Calculated properties

Compound	Space group	Theory	Result
Na₃GaBr₄	Cmmm, no. 65	r²SCAN+rVV10 shifted to the HSE06 gap	photon energy at which the direct absorption coefficient reaches 1 μm⁻¹ 4.03 eV; computed absorption edge offset above Eg 0.08 eV; photon energy at which the direct absorption coefficient reaches 10 μm⁻¹ 4.52 eV; direct absorption coefficient at 589 nm 0.00 per μm; η_max of an ideal 0.5 μm thick solar cell (direct transitions only) 0.0 %
LiMg3Rh2	P-3m1	r²SCAN	average Bader charge of Li 0.83 e; average Bader charge of Mg 1.49 e; average Bader charge of Rh -2.65 e